Cu₂ZnSnSeTe₃ (Cm, monoclinic) (+3% biaxial strain in the (001) plane, other dimensions held) was studied in AM05, where its DOS within ~0.2 eV of E_F equals 0.112 states/eV per atom.
CaZn2Al (R-3m) was studied in hybrid DFT (HSE06), where its DOS within ~0.2 eV of E_F equals 0.349 states/eV per atom and its Fermi velocity averaged over the Fermi surface equals 8.324 10⁵ m/s.
Within DFT-LDA, FeCo₄ (R3̄m, rhombohedral) is found to have a DOS within ~0.2 eV of E_F of 1.260 states/eV per atom, a DOS spin polarization near E_F of -54.86 % and a highest spin magnetic moment among all atomic sites of 2.275 μ_B.
Ru₂Ni (P3̄m1, trigonal) (+2.4% biaxial strain in the (0001) plane) was studied in DFT (r2SCAN), where its DOS within ~0.2 eV of E_F equals 1.406 states/eV per atom, its Fermi velocity averaged over the Fermi surface equals 3.602 10⁵ m/s, its Drude plasma energy ħω_p averaged over directions equals 7.225 eV, its ħω_p,ab equals 7.803 eV, its free-carrier plasma energy in the c direction equals 5.900 eV and its ρ × λ (directional average) equals 4.547 10⁻¹⁶ Ω m².